First-principles data

Compound; Space group; System; Method; Remark; Result
SiHI(ads) → SiI(ads) + H(ads) on Si-terminated tetragonal MoSi₂(112); -; -; r²SCAN+rVV10//rev-vdW-DF2; "not checked against measurements; the surface itself rearranges"; reaction energy (each species adsorbed separately) -0.20 eV
H-terminated Si(111) (one H per surface Si atom); -; etch step (*Si)GeHCl2 + HF(g) → *SiH + GeHCl2F(g) (HF breaking the last Ge-Si back bond), 1.15 nm² cell; HSE06-D3(BJ)//r²SCAN+rVV10; its k-points omit Γ, so the gap may be too wide; "calculated gap of the thin slab with its surface states (before the step) 1.85 eV; highest occupied level of the slab (before the step, relative to vacuum) -5.78 eV; lowest unoccupied level of the slab (before the step, relative to vacuum) -3.93 eV; calculated gap of the thin slab with its surface states (at the transition state) 1.85 eV; calculated gap of the thin slab with its surface states (after the step, with any gaseous product gone) 1.85 eV; highest occupied level of the slab (after the step, with any gaseous product gone, relative to vacuum) -5.31 eV"
dimolybdenum carbide; No. 60; migration of the W interstitial, axes a < c < b; PBEsol on r²SCAN geometries; not checked against measurements; energy of the true interstitial above the lowest form, where it takes a host atom's site 0.30 eV
Mo(110)/a-Al₂O₃/Mo(110) (+6.2 O/nm²); -; "Mo atom (bonded to 13 Mo at 2.54 to 3.31 Å; 2.3 Å into the electrode from the electrode's outer plane) in a stack"; r2SCAN meta-GGA; "one small model of the interface; the stack has a lower, rebuilt form"; Bader charge of Mo (ground state) 0.00 e
Sb_4/m-HfO₂(1̄11) (clean surface); -; lowest flat-lying form; r²SCAN+rVV10; the flat form isn't level; "shortest Sb-Sb distance within the cluster 2.73 Å; shortest distance to a surface O atom 2.04 Å; net Bader charge on the cluster 0.15 e; net Hirshfeld spin moment on the cluster 0.0 μB; adhesion energy against the free cluster frozen in this shape (positive if bound) 2.44 eV"
Co substituting for Si at the Σ5 (310)[001] symmetric tilt grain boundary in fluorite CoSi2; -; 1.12 solute atoms per nm²; r2SCAN meta-GGA; a lower structure may exist; "shortest Co-Si distance 2.26 Å; shortest Co-Co distance 2.51 Å; Bader charge of the Co solute -0.34 e; expansion normal to the boundary, relative to the clean one -0.04 Å"
CuAl2; I4/mcm; Rh migration by the vacancy mechanism, on Al's site, paired with a vacancy of Al; PBEsol on r²SCAN geometries; the same calculation in r2SCAN missed its lab check; activation energy of diffusion at a fixed vacancy concentration 0.75 eV
amorphous oxide of Ga and Zn in the atomic ratio 5:1; -; "Ga atom (with a share of the trapped electrons; neighbours O at 1.87, 1.91 and 1.97 Å; nearest metal Ga at 2.43 Å; 1.85 Å from the defect) at an O vacancy holding one H (charge -1; as H on metal; the missing O was bonded to 3 Ga; nearest metals Ga at 1.6 Å, Ga at 1.8 Å, Ga at 2.1 Å, Ga at 3.4 Å and Ga at 3.4 Å)"; HSE06 on r²SCAN geometries; "such values missed their lab check; a learned potential made the glass; metals trap two of the electrons, and in HSE06 such forms are almost never as stable as charge +1"; "quadrupole coupling C_Q of ⁷¹Ga -31.9 MHz; field-gradient asymmetry η 0.38"